DFT results

Crystal; Case; Method; Remark; ¹⁷O quadrupolar coupling constant C_Q [MHz]
amorphous InGaZnO4 with a low mass density of 5.53 g cm⁻³; O atom (bonded to 3 In and 1 Zn at 2.06 to 2.23 Å), defect-free, quenched sample 4; HSE06 on r2SCAN geometries; "such values missed their lab check; a learned potential made the glass"; 4.26